Calculated properties

Task: estimate the HSE06 result for the (110) surface of RuPtNi2Al4 [P4mm] (6.4 Å film).
Answer: electronic DOS in a window of about ±0.2 eV centered on the Fermi energy 0.308 states/eV per atom

Q: What does PBEsol give for the (11-20) surface of VNiGa [P-6m2] (10.1 Å film)?
A: The electronic DOS in a window of about ±0.2 eV centered on the Fermi energy is 1.171 states/eV per atom.

Task: estimate the BEEF-vdW result for cubic IrPdCuGa [F-43m, #216].
Answer: electronic DOS in a window of about ±0.2 eV centered on the Fermi energy 0.345 states/eV per atom and Fermi velocity averaged over the Fermi surface 5.741 10⁵ m/s

Task: estimate the SCAN+rVV10 result for trigonal Ni2Al2Se5 [P-3m1, #164] (remark: not the ground state; doubtful).
Answer: electronic DOS in a window of about ±0.2 eV centered on the Fermi energy 0.383 states/eV per atom

Q: What does r²SCAN give for a (100)-oriented surface of tetragonal Fe4Co3 [I4/mmm, #139] (4.2 Å film)?
A: The electronic DOS in a window of about ±0.2 eV centered on the Fermi energy is 0.948 states/eV per atom, the spin polarization near the Fermi level is -69.02 % and the largest on-site spin moment is 3.270 Bohr magnetons.

Task: estimate the r²SCAN result for the (001) surface of MgSn2 [C2/m] (8.6 Å film).
Answer: electronic DOS in a window of about ±0.2 eV centered on the Fermi energy 0.266 states/eV per atom

Task: estimate the mTASK result for cubic Sr2PdAg [Fm-3m, #225].
Answer: electronic DOS in a window of about ±0.2 eV centered on the Fermi energy 0.481 states/eV per atom and Fermi velocity averaged over the Fermi surface 6.840 10⁵ m/s

Q: What does HSE06 give for the (001) surface of CaIrInGa2Al [Pmma] (21.3 Å film)?
A: The electronic DOS in a window of about ±0.2 eV centered on the Fermi energy is 0.338 states/eV per atom.